Computed values

Y4Zr3O12 (P-1) | DFT-r2SCAN | mean Bader charge (Y) 2.24 e | mean Bader charge (Zr) 2.66 e | mean Bader charge (O) -1.41 e
AgGdSe₂ (I4₁md) | r2SCAN+rVV10 | mean Bader charge (Ag) 0.39 e | mean Bader charge (Gd) 1.87 e | mean Bader charge (Se) -1.13 e
La2Rh3AgSb4 (P-4m2) | DFT-r2SCAN | mean Bader charge (La) 1.59 e | mean Bader charge (Rh) -0.86 e | mean Bader charge (Ag) -0.26 e | mean Bader charge (Sb) -0.08 e
PtPd₂Ni (P4/mmm) | DFT-r2SCAN | mean Bader charge (Ni) 0.34 e | mean Bader charge (Pd) -0.08 e | mean Bader charge (Pt) -0.19 e
ordered NbAs₀.₅P₀.₅ (Imm2) | DFT-r2SCAN | mean Bader charge (Nb) 1.18 e | mean Bader charge (As) -1.09 e | mean Bader charge (P) -1.26 e
ordered Y₄Sn₂.₅Ge₀.₅ (I4̄) | DFT-r2SCAN | mean Bader charge (Y) 1.57 e | mean Bader charge (Sn) -2.08 e | mean Bader charge (Ge) -2.17 e
ZnYCsCl₆ (P312) | r2SCAN+rVV10 | mean Bader charge (Cs) 0.90 e | mean Bader charge (Y) 2.19 e | mean Bader charge (Zn) 1.24 e | mean Bader charge (Cl) -0.72 e
Hf₂ScCaN₄ (Imma) | DFT-r2SCAN | mean Bader charge (Ca) 1.38 e | mean Bader charge (Sc) 1.80 e | mean Bader charge (Hf) 2.26 e | mean Bader charge (N) -1.93 e